First-principles data

Compound, System, Theory, Remark, Length of the breaking Al-O bond in the transition state [Å], "Imaginary frequency of the transition state (magnitude, rigid slab) [1/cm]", net charge on the adsorbate at the saddle point (Bader partitioning) [e], ZPE correction to the forward barrier [eV]
reaction Al(acac)(CH3)2* → Al(CH3)2* + acac* on Mo(110), acac: acetylacetonate, rev-vdW-DF2, -, 3.18, 42, -1.30, -0.01
reaction Al(hfac)(CH3)* → Al(CH3)* + hfac* on Rh(211), hfac: hexafluoroacetylacetonate, rev-vdW-DF2, -, 2.54, 114, 0.22, -0.03
formation of AlH2* and hfac* from AlH2(hfac)* on the Ru(0001) substrate, hfac: hexafluoroacetylacetonate, rev-vdW-DF2, -, 3.07, 62, -0.60, -0.03
Al(acac)I* → AlI* + acac* on the Al/Ir-terminated IrAl(110) surface, acac: acetylacetonate, rev-vdW-DF2, DFT didn't follow the whole path, 2.71, 137, -0.20, -0.05
the reaction Al(CH3O)I2* → AlI2* + CH3O* on Al-terminated Al3Ta(110), -, rev-vdW-DF2, "a stray imaginary mode, so a lower structure may lie near", 2.65, 181, -1.30, -0.04
the reaction Al(acac)Cl2* → AlCl2* + acac* on Al-terminated θ-CuAl2(001), acac: acetylacetonate, rev-vdW-DF2, DFT didn't follow the whole path, 1.79, 79, -2.39, -0.03
Al–acac bond cleavage (Al(acac)* → Al* + acac*) on the Ni(111) facet, acac: acetylacetonate, rev-vdW-DF2, -, 2.70, 102, -0.08, -0.10